O vacancy with added H near the amorphous SiO2/amorphous InGaZnO4 interface, depth in a-SiO2 = 5.6 Å, relative to interface 2 by HISS (remark: one site in one model; shallow levels aren't counted; the passivant doesn't stay bonded at the defect) → energetically favored charge state with the Fermi level at the top of the valence band of amorphous InGaZnO4 3 e, q at EF = E_CBM of amorphous InGaZnO4 1 e
defect complex V_O + 2 F near the heterointerface of an amorphous HfO2 film on amorphous InGaZnO4, depth in a-HfO2 = 5.7 Å, relative to interface 1 by HSE06 (remark: one site in one model; shallow levels aren't counted; includes a wider rearrangement of the stack) → energetically favored charge state with the Fermi level at the top of the valence band of amorphous InGaZnO4 2 e, q at EF = E_CBM of amorphous InGaZnO4 0.00 e
N_O + H near the interface of amorphous Al2O3 on amorphous InGaZnO4, depth in a-Al2O3 = 2.7 Å, relative to interface 1 by HISS (remark: one site in one model; shallow levels aren't counted; the passivant doesn't stay bonded at the defect; includes a wider rearrangement of the stack; a more oxidized form may be more stable; its depth differs with its charge) → energetically favored charge state with the Fermi level at the top of the valence band of amorphous InGaZnO4 6 e, q at EF = E_CBM of amorphous InGaZnO4 0.00 e